Simulation summary

crystal & symmetry & method & result \\
\hline
La3NiN & Pnma & DFT-r2SCAN & interband part of Im ε(ω) at a photon energy of 3 eV 9.5; interband part of Im ε(ω) at a photon energy of 5 eV 6.0 \\
NiAs-type CuSn & - & DFT-r2SCAN & ΔH$_f$ 0.01 eV/atom \\
Y$_2$HgOsO$_8$ (yttrium mercury osmium oxide) & Cmmm & DFT-r2SCAN & electron effective mass m* 1.30 m0 \\
BaMoAsO6 & P312 & r2SCAN+U & energy above the hull (EAH) 54 meV/atom; crystallographic density D$_x$ 5.13 g cm⁻³ \\
intermetallic ZrTaW$_4$ & F$\bar{4}$3m & DFT-r2SCAN & ΔH$_f$ -0.05 eV/atom \\
intermetallic Y$_2$Ag$_2$Au & I4/mmm & DFT-r2SCAN & elastic modulus c$_{11}$ 116 GPa; elastic modulus c$_{12}$ 80.3 GPa; elastic modulus c$_{13}$ 70.6 GPa; elastic modulus c$_{33}$ 115 GPa; elastic modulus c$_{44}$ 36.0 GPa; elastic modulus c$_{66}$ 50.8 GPa \\
Na$_2$PrHoS$_4$ (sodium praseodymium holmium sulfide) & P2/m & DFT-r2SCAN & ΔH$_f$ -2.10 eV/atom \\
W2Rh5Ir & Amm2 & DFT-r2SCAN & elastic modulus c$_{11}$ 587 GPa; elastic modulus c$_{12}$ 220 GPa; elastic modulus c$_{13}$ 214 GPa; elastic modulus c$_{22}$ 537 GPa; elastic modulus c$_{23}$ 197 GPa; elastic modulus c$_{33}$ 539 GPa \\